crystal, symmetry, theory, result
Li3NiCr3S8, R-3m, r²SCAN, electron effective mass for density of states calculations 0.75 m_e; effective density of states in the conduction band at 300 K 1.6e+19 cm^-3; CB1–CB2 separation within the CBM spin channel 0.02 eV; hole effective mass 2.0 m_e; valence-band density-of-states effective mass 3.7 m_e; N_v at 300 K 1.8e+20 cm^-3
Mo2TeSeS2, P3m1, r²SCAN+rVV10, calculated E_gap with SO coupling 0.00 eV
Ag3PS4, P-43n, r²SCAN shifted to the HSE06 gap, optical absorption coefficient for vertical transitions at a wavelength of 589 nm 0.22 per μm; ideal PCE at 0.5 μm absorber thickness (direct transitions only) 8.9 %
NH4NiMoSe4, P1, r²SCAN+rVV10, effective hole mass along a direction tilted 19° from the c axis 1.2 m_e; hole mass 25° off [11−1] 1.7 m_e; hole mass 23° off [1−1−1] 6.4 m_e